{"compound": "KCuS", "space_group": "Pnma", "method": "GGA-PBEsol", "average volume per atom [Å³/atom]": 28.7}
{"compound": "HfCrFeAl", "space_group": "F-43m", "method": "MACE-MPA-0 (machine-learned potential)", "v_L (polycrystal) [km s⁻¹]": 5.266, "transverse wave speed c_T in a polycrystalline solid [km s⁻¹]": 3.069, "elastic Debye temperature θ_D [K]": 416.6}
{"compound": "(110)-oriented polar orthorhombic zirconium dioxide surface", "system": "3.6 Å film", "method": "LDA", "ionization potential (IP) [eV]": 6.26}
{"compound": "(110)-oriented GaTi3C surface", "space_group": "C2/m", "system": "8.9 Å film", "method": "r²SCAN", "mean nearest-neighbour distance [Å]": 2.133, "extent of the slab's atomic coordinates along the surface normal [Å]": 8.037, "shortest interatomic distance [Å]": 1.970}
{"compound": "ordered Hf0.75Zr0.25S1.5Se0.5", "space_group": "P3m1", "system": "neutral Hf vacancy (V_Hf) (site 2 of 3), 48-atom cell, from the pure elements", "method": "SevenNet-l3i5+D3(BJ) (machine-learned potential)", "E_form [eV]": 7.35}
{"compound": "(11-20)-oriented Al3Ag4 surface", "space_group": "R3m", "system": "7.3 Å film", "method": "r²SCAN", "mean nearest-neighbour distance [Å]": 2.710, "extent of the slab's atomic coordinates along the surface normal [Å]": 5.869, "shortest interatomic distance [Å]": 2.649}
{"compound": "Cd3Se2Te", "space_group": "I-4m2", "system": "neutral O interstitial defect (O_i), 30-atom cell", "method": "HSE", "calculated largest energy gap near the Fermi level [eV]": 1.230, "calculated E_gap (HOMO-LUMO) [eV]": 1.230}
{"compound": "SrPb2Br6", "space_group": "C2/m", "method": "r2SCAN+rVV10", "harmonic mean of the directional hole effective masses [m_0]": 1.840}